Simulation summary

gaseous In(O)H, name: hydridooxoindium | binary-encounter-Bethe (BEB) theory on G0W0 levels//ωB97X-D3(BJ) (remark: not checked against measurements) | energy of the electron-impact ionisation cross-section maximum 81 eV
tetragonal-phase SrTiO3(001), SrO-terminated and hydroxylated (3.3 Sr–OH–Sr bridges and 3.3 lattice OH per nm²), etch step *Ti + *OH + HF(g) + HF(g) → *Ti-F + HF(g) + H2O(g) (HF turning OH into H2O, with a second HF as the proton's relay, with its F going to Ti), lateral cell area of 1.21 nm² | RPBE//r2SCAN+rVV10 (remark: not checked against measurements; the surface is metastable, as it has a lower form) | net reaction energy including product desorption, relative to the separated reactants -0.55 eV
amorphous Ga-Zn oxide (Ga:Zn = 1:5), Zn atom (bonded to 4 O; to 3 O without the defect; 2.37 Å from the defect) at an O vacancy (charge +2; the missing O was bonded to 4 Zn; nearest metals Zn at 2.1 Å, Zn at 2.4 Å, Zn at 2.6 Å, Zn at 3.0 Å and Ga at 3.2 Å) | r2SCAN (remark: not checked against measurements; a learned potential made the glass; includes a lasting rearrangement of the glass; without the cell's charged background, about 0.2 eV higher per unit of positive charge; with the core hole its sign may differ) | Zn 1s BE shift (initial state only) vs. mean Zn BE of the defect-free film 0.24 eV | Zn 1s binding energy shift in the initial-state approximation, relative to the same atom without the defect 0.12 eV
interstitially incorporated W in amorphous Si3N4, charge state 0, averaged over the lowest-energy site in each cell | HSE06 on r2SCAN geometries (remark: not checked against measurements; a learned potential made the glass; the guest binds to a flaw of the glass in some cells; the glass settled further in some cells) | formation energy with μ_W set to the energy of an isolated W atom -4.50 eV
wurtzite BeO with Zn on 50% of the cation sites, stress-free, one quasi-random Be24Zn24O48 cell, uniform polarization reversal through the layered hexagonal structure | r2SCAN (remark: the same calculation in r2SCAN+rVV10 missed its lab check; real films switch at far lower fields) | ideal coercive field from the steepest point of the switching energy profile, forward 31.6 MV/cm | ideal coercive field from the steepest point of the switching energy profile, backward 31.5 MV/cm
In-Zn-O in the amorphous phase (In:Zn at. ratio 1:1), In atom (bonded to 5 O; 2.56 Å from the defect) at interstitial H (charge +1; as a hydroxyl; nearest metals Zn at 2.5 Å, Zn at 2.5 Å, In at 2.6 Å, Zn at 2.9 Å and Zn at 2.9 Å) | r2SCAN (remark: not checked against measurements; a learned potential made the glass; without the cell's charged background, about 0.2 eV higher per unit of positive charge; with the core hole its sign may differ) | In 1s BE shift (initial state only) vs. mean In BE of the defect-free film 0.23 eV | In 1s binding energy shift in the initial-state approximation, relative to the same atom without the defect 0.34 eV
interstitial H in amorphous InGaZnO4 (cooled at 270 K/ps), 168-atom sample no. 8, Fermi level at the conduction band minimum, against ½H2 | DD-PBE0 (remark: a learned potential made the glass; the activation energy is too high, to judge by measurements) | formation plus migration energy for long-range diffusion, from the lowest-energy site, charge state +1 0.43 eV
cubic Dy2O3, Re atom occupying a Dy lattice site (Re_Dy), lattice site of multiplicity 8 and Wyckoff letter a, bonded to 6 O, bond lengths averaging 2.28 Å | DD-RSH-CAM (remark: spin-orbit coupling matters here, and is left out; less sure for a partly filled d or f shell; the host's gap may be too wide) | E(+/0) - E_VBM 5.60 eV | E_CBM - E(+/0) 1.13 eV | E(0/−) - E_VBM 6.57 eV | E_CBM - E(0/−) 0.16 eV
m-ZrO2, Cu atom occupying a Zr lattice site (Cu_Zr), overall spin moment 3 μB when the defect charge is +2, 2 μB when it is +1 | HSE06 (remark: the same atoms are lower as another defect; the spin is unsure; from an extrapolated curve; such values missed their lab check) | relaxation energy in charge state +2, from the equilibrium geometry of charge state +1 1.01 eV | Huang-Rhys parameter for charge state +2, from the relaxed geometry of charge state +1 26
Cl-doped ZnSe (F-43m, 3.4×10²⁰ cm⁻³, 1.56% of Se sites substituted), neutral dopants in a periodic supercell, undoped r2SCAN lattice parameters, without SOC | TASK on r2SCAN geometries (remark: not checked against measurements) | number of free electrons donated by each dopant atom 1
wurtzite AlN (P6_3mc), O atom occupying a N lattice site paired with H in an interstitial position (O_N–H_i), overall spin moment 1 μB when the defect charge is +1, 0 μB when it is 0 | HSE06 + one-dimensional multiphonon theory (remark: one charge is never the lowest (negative U); other routes probably dominate; such values missed their lab check badly, and real capture can be far faster) | direct nonradiative multiphonon electron capture cross section at room temperature, initial charge state +1 2.7e-21 cm² | direct nonradiative multiphonon electron capture cross section at T = 150 K, initial charge state +1 1.3e-21 cm² | direct nonradiative multiphonon electron capture cross section at T = 450 K, initial charge state +1 1.4e-20 cm² | Cn (300 K, direct multiphonon capture, defect charge q = +1 before capture) 5.7e-14 cm³/s | apparent activation energy for thermally activated electron capture, from σn(T) near 300 K, capture at charge +1 0.07 eV
SiC (P6_3mc), silicon recoil atom, 4H, one of the inequivalent sites, 4 bonds to C, 192-atom cell, T = 0 K, recoil ~3° off [000-1], 68° off the vector to a bonded neighbor, impact parameter b = 0.2 Å for C lying 3.1 Å ahead, E_PKA = 42.8 eV, single run | r2SCAN (remark: not checked against measurements) | stored energy E_stored of the displacement damage after structural relaxation 6.54 eV